Calculated properties

| Compound | Space group | Case | Method | Result |
|---|---|---|---|---|
| K₄Ta₃NbO₁₂ | Im-3m | Nb_Ta⁰ defect, cell size N_atoms = 40 | r²SCAN | average outward displacement of the defect's nearest neighbors 0.002 Å; maximum atomic displacement in the host lattice 0.003 Å |
| rhombohedral Mn₅Al₈ | - | - | r2SCAN+rVV10 | density of states N(E) averaged over approximately EF ± 0.4 eV 0.476 states/eV per atom; DOS spin polarization near EF -23.84 %; max. atomic spin moment ms 3.363 Bohr magnetons |
| Nb₃WPt₂Al₆ | R3m | - | GGA-PBEsol | calculated bandgap energy 0.00 eV |
| Ca₂NiAgC | P4/mmm | B_C defect, substituted fraction x = 1/6 | optPBE-vdW | density of states N(E) averaged over approximately EF ± 0.4 eV 0.399 states/eV per atom |
| Sc₆NiZn₅ | Cmmm | - | GGA-PBEsol | minimum optical phonon frequency ω_min at the Γ point (imaginary modes negative) 59.97 cm^-1 |
| (11-20) Sc₄Ag₂ZnGa surface | R-3m | slab thickness = 11.8 Å | GGA-PBEsol | density of states N(E) averaged over approximately EF ± 0.2 eV 0.990 states/eV per atom |
| A15 Nb₃Te | - | - | GGA-PBEsol | bulk modulus B0 183 GPa |
| Pd₉ZnBi₂ | P4/mmm | Pd_Bi⁰ defect, cell size N_atoms = 24 | HSE12 | density of states N(E) averaged over approximately EF ± 0.4 eV 0.402 states/eV per atom |